Within LAK, Sr2Ti2O5 (space group P4/mmm) is found to have an electronic DOS in a window of about ±0.2 eV centered on the Fermi energy of 0.264 states/eV per atom. Within SG4, Ti6AgAu (space group Pm-3) is found to have an electronic DOS in a window of about ±0.2 eV centered on the Fermi energy of 1.066 states/eV per atom.